{"formula": "AgPt4", "sg": "No. 87", "xc": "DFT (r2SCAN)", "formation energy [eV per atom]": 0.02}
{"formula": "PbSiGe3O9", "sg": "No. 188", "xc": "DFT (r2SCAN)", "formation energy [eV per atom]": -1.96}
{"formula": "Fe5CoNi4", "sg": "P4/m", "xc": "DFT-PBEsol", "formation energy [eV per atom]": -0.03}
{"formula": "Nb2YLaO8", "sg": "No. 82", "xc": "DFT (LDA)", "remark": "doubtful: it includes the strain energy of another functional's geometry", "formation energy [eV per atom]": -3.53}
{"formula": "BaPb5HfO8", "sg": "Immm", "xc": "WC", "remark": "doubtful: it includes the strain energy of another functional's geometry", "formation energy [eV per atom]": -1.76}
{"formula": "TaZr3S8", "sg": "No. 166", "case": "freestanding sheet, 1L nanosheet", "xc": "rVV10", "formation energy [eV per atom]": -1.45}
{"formula": "Sb3TeSe", "sg": "No. 10", "xc": "DFT (r2SCAN)", "formation energy [eV per atom]": -0.08}
{"formula": "CrHfS2Te2", "sg": "No. 10", "xc": "r2SCAN+rVV10", "remark": "doubtful: it includes the strain energy of another functional's geometry", "formation energy [eV per atom]": -0.94}
{"formula": "Rh5W", "sg": "No. 38", "xc": "DFT (r2SCAN)", "formation energy [eV per atom]": -0.14}
{"formula": "MoWTi2C4", "sg": "No. 160", "xc": "DFT (r2SCAN)", "formation energy [eV per atom]": -0.51}
{"formula": "TeAsCl", "sg": "No. 186", "xc": "mBEEF", "remark": "doubtful: it includes the strain energy of another functional's geometry", "formation energy [eV per atom]": -0.36}
{"formula": "GaZnCuIr", "sg": "No. 119", "xc": "DFT (r2SCAN)", "formation energy [eV per atom]": -0.26}